Q: What does r2SCAN+rVV10 give for D019 InTi₃ [P6₃/mmc, #194]?
A: The heat of formation is -0.20 eV per atom.

Task: estimate the r2SCAN+rVV10 result for tetragonal InPd₅Se₂ [I4/mmm, #139].
Answer: heat of formation -0.42 eV per atom

Q: What does r²SCAN give for cubic TiNi₂O₄ [Fd3̄m, #227]?
A: The heat of formation is -2.12 eV per atom.

Q: What does rev-vdW-DF2 give for NdPa2O6 [P-3m1]?
A: The heat of formation is -3.81 eV per atom.

Q: What does r²SCAN give for rhombohedral Zr₂AsTe [R3m, #160]?
A: The heat of formation is -1.12 eV per atom.

Task: estimate the r²SCAN result for Ba8In8O19 [Cm].
Answer: heat of formation -2.28 eV per atom

Q: What does r2SCAN+rVV10 give for Er2CTe [R-3m]?
A: The heat of formation is -1.14 eV per atom.

Q: What does HSE06+D3 give for tetragonal GaCd₂CuTe₄ [I4̄2m, #121]?
A: The heat of formation is -0.39 eV per atom.

Task: estimate the r2SCAN+rVV10 result for orthorhombic ZnRbI₃ [Cmc2₁, #36].
Answer: heat of formation -1.09 eV per atom

Task: estimate the r²SCAN result for orthorhombic AgSbTe [Pnma, #62].
Answer: heat of formation -0.06 eV per atom

Task: estimate the r²SCAN result for orthorhombic IrFeBa₄O₈ [Cmmm, #65].
Answer: heat of formation -2.32 eV per atom

Task: estimate the r²SCAN result for tetragonal Pt₅Fe₄ [I4/mmm, #139].
Answer: heat of formation -0.25 eV per atom

Task: estimate the HSE06 result for tetragonal BeHgTe₂ [I4̄2d, #122].
Answer: heat of formation -0.37 eV per atom

Task: estimate the r²SCAN result for orthorhombic GaHo₂Se [Cmcm, #63].
Answer: heat of formation -1.43 eV per atom

Task: estimate the r2SCAN+rVV10 result for orthorhombic SnTi₃O₈ [Cmmm, #65].
Answer: heat of formation -2.99 eV per atom

Task: estimate the r²SCAN result for orthorhombic USr₂BaN₄ [Fmm2, #42].
Answer: heat of formation -1.21 eV per atom

Task: estimate the r²SCAN result for tetragonal RhFeLaSi₂ [P4/nmm, #129].
Answer: heat of formation -0.81 eV per atom

Task: estimate the r²SCAN result for tetragonal Ir₄Fe₅ [I4/mmm, #139].
Answer: heat of formation -0.15 eV per atom

Q: What does r2SCAN+U give for monoclinic W₂SrO₆ [C2/m, #12]?
A: The heat of formation is -2.47 eV per atom.

Task: estimate the r2SCANh result for orthorhombic ordered Mg₀.₇₅Zn₀.₂₅Se [Pmn2₁, #31].
Answer: heat of formation -1.35 eV per atom

Task: estimate the r2SCANh result for tetragonal In₂CuAsTe₂ [I4̄m2, #119].
Answer: heat of formation -0.42 eV per atom

Task: estimate the r2SCAN+rVV10 result for monoclinic Cd₃Te₂Se [Cc, #9].
Answer: heat of formation -0.58 eV per atom

Q: What does r2SCAN+U give for EuCu3O4 [Pm-3n]?
A: The heat of formation is -1.49 eV per atom.

Task: estimate the r²SCAN result for monoclinic Mn₇F₁₆ [C2/m, #12].
Answer: heat of formation -2.86 eV per atom

Task: estimate the r²SCAN result for Pd6Ag3Sn [C2/m].
Answer: heat of formation -0.24 eV per atom

Q: What does r²SCAN give for Fe5Zn4 [I4/mmm]?
A: The heat of formation is 0.02 eV per atom.

Q: What does HSE06 give for CF-type Al₂CaO₄?
A: The heat of formation is -3.12 eV per atom.
In experiments on Al2CaO4 (P21/c), the formation enthalpy is -2323 kJ/mol (298 K).

Task: estimate the r²SCAN result for ZrMo7 [Im-3m].
Answer: heat of formation 0.00 eV per atom

Q: What does r²SCAN give for orthorhombic BeSiN₂?
A: The heat of formation is -1.39 eV per atom.

Q: What does r2SCAN+rVV10 give for hexagonal NbNaO₂ [P6₃/mmc, #194]?
A: The heat of formation is -2.52 eV per atom.

Task: estimate the GGA-PBEsol result for orthorhombic Ga₃AuV₁₂ [Pmmm, #47].
Answer: heat of formation -0.18 eV per atom

Task: estimate the r²SCAN result for tetragonal CrHf₅Sb₂ [I4/mcm, #140].
Answer: heat of formation -0.40 eV per atom